Calculated properties

- Fe2GaSi (P4/mmm), Zn substituting for Si, 1 in 8: r2SCAN (remark: doubtful: the cells may be in different spin or electronic states, so their differences needn't come from the stated change) a-axis length 2.791 angstrom, c lattice constant 5.708 angstrom, mean dopant-site bond length (CN = 8) 2.410 angstrom, atomic volume change ΔΩ/Ω0 2.277 %
- monoclinic Ba2Nb2O7 (P21): r2SCAN a-axis length 4.019 angstrom, b lattice parameter 6.015 angstrom, c lattice constant 13.78 angstrom
- cubic Ag3AsO4 (silver(I) arsenate) (P-43n): r2SCAN a-axis length 6.144 angstrom [experimental value: a = 6.12 Å (cubic (H2_1))]
- niobium gallium carbide MAX phase: PBEsol a-axis length 3.119 angstrom, c lattice constant 13.46 angstrom [experimental value: a = 3.131 Å (Cr2AlC type)]
- Pt3Al (Pm-3m), Mo substituting for Al, 1 in 8: r2SCAN a-axis length 3.899 angstrom, mean dopant-site bond length (CN = 12) 2.737 angstrom, atomic volume change ΔΩ/Ω0 0.623 %
- D019 WIr3 (P63/mmc), Zn substituting for Ir, 1 in 18: r2SCAN a-axis length 5.505 angstrom, c lattice constant 4.401 angstrom, mean dopant-site bond length (CN = 12) 2.737 angstrom, atomic volume change ΔΩ/Ω0 -0.073 %
- tetragonal Ca2Au3InGa4 (P-4m2), cadmium substitutional on gallium (CdGa) (site 1 of 3), 12.5% Cd doping: r2SCAN a-axis length 4.286 angstrom, c lattice constant 11.48 angstrom, mean dopant-site bond length (CN = 4) 2.761 angstrom, atomic volume change ΔΩ/Ω0 1.820 %
- monoclinic Cu2GeSSe2 (Cm): r2SCAN a-axis length 6.659 angstrom, b lattice parameter 11.58 angstrom, c lattice constant 6.351 angstrom
- cubic MnNi3S4 (P-43m), arsenic substitutional on sulfur (AsS), 1-in-16 replacement: r2SCAN a-axis length 5.121 angstrom, mean dopant-site bond length (CN = 4) 2.302 angstrom, atomic volume change ΔΩ/Ω0 0.792 %
- CaCo2SiGe (I4mm), In substituting for Ge, 20% In: r2SCAN a-axis length 3.927 angstrom, c lattice constant 10.20 angstrom, mean dopant-site bond length (CN = 4) 2.494 angstrom, atomic volume change ΔΩ/Ω0 2.591 %
- tetragonal YSc3Cu4 (P4/mmm), zirconium substitutional on scandium (ZrSc) (site 3 of 3), 1-in-12 replacement: r2SCAN a-axis length 4.657 angstrom, c lattice constant 6.616 angstrom, mean dopant-site bond length (CN = 8) 2.752 angstrom, atomic volume change ΔΩ/Ω0 0.163 %
- tetragonal V4W5 (I4/mmm), titanium substitutional on vanadium (Ti(V)), 12.5% Ti doping: r2SCAN a-axis length 9.264 angstrom, c lattice constant 3.108 angstrom, mean dopant-site bond length (CN = 8) 2.702 angstrom, atomic volume change ΔΩ/Ω0 1.198 %